Simulation summary

1. PtNiZn₃(001) slab [C2/c, monoclinic], 4.3 Å film: HSE06 hybrid DFT (remark: doubtful) N(E) within ~0.2 eV of EF 0.382 states/eV per atom
2. MgPbSe2 [R3m], (11-20) surface, 6.0 Å film: DFT (PBEsol) computed bandgap energy 1.51 eV
3. ordered Hf₀.₅Zr₀.₅Si [Amm2, orthorhombic], substitutional arsenic on the silicon site (AsSi) (next to 4 Hf, 2 Si and 3 Zr), 1 in 12: SCAN (remark: doubtful: it includes the strain energy of another functional's geometry) substitution energy E_sub 0.42 eV
4. LaAuAs(11-20) slab [P3m1, trigonal], 4.4 Å film: HISS (remark: doubtful: it includes the strain energy of another functional's geometry) surface energy per unit area 0.94 J/m^2
5. Ti₃In(110) slab [Fm-3m, cubic], 9.3 Å film: AM05 (remark: doubtful: the cells may differ in a second way, such as a distortion that only some of them made, so their differences needn't come from the stated change) N(E) within ~0.2 eV of EF 1.290 states/eV per atom, DOS spin polarization near EF 6.86 %, highest spin moment of any atom 0.846 Bohr magnetons
6. BiGaO₃(001) slab [P2₁/c, monoclinic], 11.3 Å film: vdW-DF-C09 (remark: doubtful: it includes the strain energy of another functional's geometry) surface energy per unit area 0.63 J/m^2
7. SrPd₂Sb₂, (100) surface slab, about 14 Å thick, with Cu for the outermost Pd: HISS computed bandgap energy 0.00 eV
8. NaLiSiH₆ [P312, trigonal], neutral sodium on the silicon site (NaSi), 72-atom cell, from the pure elements: r2SCAN meta-GGA defect formation enthalpy ΔHf 6.98 eV
9. TaW₂Mo₂(10-11) slab [R-3m, rhombohedral], 11.2 Å film: r²SCAN+SOC N(E) within ~0.2 eV of EF 0.709 states/eV per atom
10. MgSc₄PtCu₂ [R-3m, rhombohedral]: HSE06 hybrid DFT N(E) within ~0.4 eV of EF 0.574 states/eV per atom
11. Sc₅Pd₄Si₆ [C2/m, monoclinic], substitutional titanium on the scandium site (TiSc) (12-fold site), 1 in 10: mBEEF N(E) within ~0.4 eV of EF 0.309 states/eV per atom
12. Ba₃Sr₄(101) slab [I4/mmm, tetragonal], 14.2 Å film: DFT (PBEsol) N(E) within ~0.2 eV of EF 1.472 states/eV per atom